Computed values

- cubic Y₂O₃, point defect Oᵢ, total spin moment of 0 μB in the 0 charge state and 1 μB in the -1 charge state, with a metastable structure in the 0 charge state: HSE06 hybrid DFT (remark: a lower electronic state was found; one charge is never the lowest (negative U); one vibration describes it poorly; the host also self-traps holes; from an extrapolated curve; such barriers missed their lab check, and real ones can be far lower) Marcus barrier for hole capture in charge state -1 0.12 eV
- InGaZnO4 [P2/m], W on In's site next to a vacancy of Ga, with its cations ordered, on the In site with 6 O neighbours at a mean 2.19 Å, net spin 2 μB at charge +2 and 1 μB at charge +1: HSE06 hybrid DFT (remark: such barriers missed their lab check, and real ones can be far lower) electron capture barrier from Marcus theory (initial charge state +2) 0.45 eV, classical hole capture barrier at charge +1 from the configuration coordinate diagram 0.01 eV, Marcus barrier for hole capture in charge state +1 0.02 eV
- anatase TiO₂ [I4₁/amd], point defect Ni_Ti, net spin moment: 1 μB for charge -1, 2 μB for charge -2: HISS (remark: a lower electronic state was found; the host also self-traps holes; such barriers missed their lab check, and real ones can be far lower) Marcus barrier for hole capture in charge state -2 0.04 eV
- monoclinic HfO₂ [P2₁/c], point defect Wᵢ, net spin moment: 1 μB for charge +3, 0 μB for charge +2: HSE06 hybrid DFT (remark: the host also self-traps holes; such barriers missed their lab check, and real ones can be far lower) Marcus barrier for hole capture in charge state +2 1.56 eV